Computed values

Compound & System & Method & Remark & Result \\
\hline
VOCl3 + Al(C2H5)3 → VO(C2H5)Cl2 + Al(C2H5)2Cl TS (ligand exchange, gas phase) & singlet path, step 1 of 2 & ωB97X-D3(BJ) & - & imaginary-mode wavenumber (magnitude) 104 cm⁻¹; length of the additional O-Al bond between the two reactants 2.05 Å; MBO(O–Al) for the additional bond between reactants 1 and 2 0.32; q_Hirshfeld (first reactant fragment) 0.14 e \\
transition state for the gas-phase abstraction reaction Zn(C2H5)2 + O → Zn(C2H4)(C2H5) + OH & triplet path & ωB97X-D3(BJ) & - & imaginary-mode wavenumber (magnitude) 1559 cm⁻¹; length of the additional Zn-O bond between the two reactants 1.83 Å; MBO(Zn–O) for the additional bond between reactants 1 and 2 0.85; length of the additional C-O bond between the two reactants 2.41 Å; MBO(C–O) for the additional bond between reactants 1 and 2 0.14; q_Hirshfeld (first reactant fragment) 0.37 e \\
transition state for the gas-phase addition reaction MoO2Cl2 + HBr → MoO(OH)BrCl2 & singlet path & ωB97X-D3(BJ) & - & imaginary-mode wavenumber (magnitude) 952 cm⁻¹; q_Hirshfeld (first reactant fragment) 0.17 e \\
transition state of the gas-phase reaction Hf(CH3)2Cp2 + SiCl(OSiH3)3 → Hf(CH3)2CpCl + Si(OSiH3)3(cyclo[CHCHCHCHCH]) & singlet path, step 2 of 2; second reactant: a molecular model of a chloride; surface modeled: silica & ωB97X-D3(BJ) & - & imaginary-mode wavenumber (magnitude) 72 cm⁻¹; length of the additional H-Cl bond between the two reactants 1.88 Å; MBO(H–Cl) for the additional bond between reactants 1 and 2 0.29; q_Hirshfeld (first reactant fragment) 0.27 e \\
the transition state of the gas-phase insertion WH2Cp2 + SiF2 → WH(SiHF2)Cp2 & singlet path & ωB97X-D3(BJ) & - & imaginary-mode wavenumber (magnitude) 759 cm⁻¹; q_Hirshfeld (first reactant fragment) 0.35 e; magnitude of the fragment spin population of reactant 1 0.27 \\
transition state of the gas-phase abstraction Ni(tmeda)Cl2 + F → Ni(CH3N(CH2)CH2CH2N(CH3)CH3)Cl2 + HF & doublet path; tmeda: tetramethylethylenediamine & ωB97X-D3(BJ) & spin-contaminated & imaginary-mode wavenumber (magnitude) 106 cm⁻¹; length of the additional Ni-F bond between the two reactants 1.85 Å; MBO(Ni–F) for the additional bond between reactants 1 and 2 0.60; q_Hirshfeld (first reactant fragment) 0.30 e; excess of spin-up over spin-down electrons on the first reactant's atoms 0.97 \\
transition state for the gas-phase addition reaction OsO4 + CH3OH → OsO3(CH3O)(OH) & singlet path & ωB97X-D3(BJ) & - & imaginary-mode wavenumber (magnitude) 1160 cm⁻¹; q_Hirshfeld (first reactant fragment) 0.01 e \\
gas-phase protonolysis TS for ZrCl4 + CH3CH(CH3)OH → Zr(CH3CH(CH3)O)Cl3 + HCl & singlet path & ωB97X-D3(BJ) & - & imaginary-mode wavenumber (magnitude) 452 cm⁻¹; q_Hirshfeld (first reactant fragment) -0.06 e \\
TiCl3I + HI → TiCl2I2 + HCl TS (protolysis, gas phase) & singlet path & ωB97X-D3(BJ) & - & imaginary-mode wavenumber (magnitude) 584 cm⁻¹; q_Hirshfeld (first reactant fragment) -0.05 e \\
2nd TS of Al-Sb scission in AlSb wet etching (etchant HCl, water solvent, cluster model Al(OH)2(H2O)-SbH2) & 3 further explicit waters, etchant at 1 mol/L, its parts already together, a path on which the metal first binds the new group; at this point: Al-Sb breaks & B3LYP-D4/C-PCM & - & abs(ν_imag) 102 cm⁻¹ \\
WH3Cl2 + SiH4 → WH4Cl + SiH3Cl TS (ligand exchange, gas phase) & doublet path & ωB97X-D3(BJ) & - & imaginary-mode wavenumber (magnitude) 21 cm⁻¹; length of the additional W-Si bond between the two reactants 3.33 Å; MBO(W–Si) for the additional bond between reactants 1 and 2 0.13; q_Hirshfeld (first reactant fragment) -0.07 e; excess of spin-up over spin-down electrons on the first reactant's atoms 0.98 \\
the transition state of the gas-phase protolysis HfF3I + HI → HfF2I2 + HF & singlet path & ωB97X-D3(BJ) & - & imaginary-mode wavenumber (magnitude) 648 cm⁻¹; q_Hirshfeld (first reactant fragment) -0.09 e \\
transition state of the gas-phase insertion MoH2(EtCp)2 + SiH2 → MoH(EtCp)2(SiH3) & singlet path, step 1 of 2 & ωB97X-D3(BJ) & - & imaginary-mode wavenumber (magnitude) 165 cm⁻¹; q_Hirshfeld (first reactant fragment) 0.31 e \\
the transition state of the gas-phase ligand exchange Ir(hfac)(CO)2 + Al(CH3)3 → Ir(CH3)(CO)2 + Al(hfac)(CH3)2 & singlet path; hfac: hexafluoroacetylacetonate & ωB97X-D3(BJ) & - & imaginary-mode wavenumber (magnitude) 116 cm⁻¹; q_Hirshfeld (first reactant fragment) 0.20 e \\
transition state of the gas-phase protolysis Pt(CH3)2(cod) + (CH3)3CNH2 → Pt((CH3)3CNH)(CH3)(cod) + CH4 & singlet path; cod: 1,5-cyclooctadiene & ωB97X-D3(BJ) & - & imaginary-mode wavenumber (magnitude) 1612 cm⁻¹; length of the additional Pt-H bond between the two reactants 2.06 Å; MBO(Pt–H) for the additional bond between reactants 1 and 2 0.14; q_Hirshfeld (first reactant fragment) 0.09 e \\
first transition state for Ti-O bond cleavage by F⁻ in the TiO2 cluster model TiF3-OTi(OH)3 in water & 3 further explicit waters, etchant at 1 mol/L, a path on which the metal first binds the new group; at this point: Ti-F forms and H transfer & B3LYP-D4/C-PCM & - & abs(ν_imag) 215 cm⁻¹; bond-forming Ti–F distance 2.493 Å \\
transition state of the gas-phase reaction Mo(MeCp)(CO)(NO) + Si(OH)3(Si(OH)3) → Mo(Si(OH)3)2(MeCp)(CO)(NO) & singlet path; second reactant: a molecular model of an oxygen vacancy, which is an Si-Si bond; surface modeled: silica & ωB97X-D3(BJ) & another of the model's groups binds in the highest saddle, which may lie too low & imaginary-mode wavenumber (magnitude) 149 cm⁻¹; length of the additional Mo-O bond between the two reactants 2.55 Å; MBO(Mo–O) for the additional bond between reactants 1 and 2 0.22; q_Hirshfeld (first reactant fragment) 0.03 e \\
Pt(CH3)I(CO)2 + HI → PtI2(CO)2 + CH4 TS (protolysis, gas phase) & singlet path & ωB97X-D3(BJ) & - & imaginary-mode wavenumber (magnitude) 1045 cm⁻¹; length of the additional Pt-H bond between the two reactants 1.75 Å; MBO(Pt–H) for the additional bond between reactants 1 and 2 0.22; q_Hirshfeld (first reactant fragment) 0.27 e \\
transition state of the gas-phase oxygen transfer Cu(hfac) + N2O → CuO(hfac) + N2 & triplet path, step 2 of 2; hfac: hexafluoroacetylacetonate & ωB97X-D3(BJ) & - & imaginary-mode wavenumber (magnitude) 612 cm⁻¹; length of the additional Cu-N bond between the two reactants 2.46 Å; MBO(Cu–N) for the additional bond between reactants 1 and 2 0.16; q_Hirshfeld (first reactant fragment) 0.36 e; excess of spin-up over spin-down electrons on the first reactant's atoms 0.88 \\
the transition state of the gas-phase silylation WOF4 + SiHCl3 → WO(SiCl3)F3 + HF & singlet path & ωB97X-V & - & imaginary-mode wavenumber (magnitude) 1152 cm⁻¹; length of the additional W-H bond between the two reactants 2.00 Å; MBO(W–H) for the additional bond between reactants 1 and 2 0.19; q_Hirshfeld (first reactant fragment) -0.08 e \\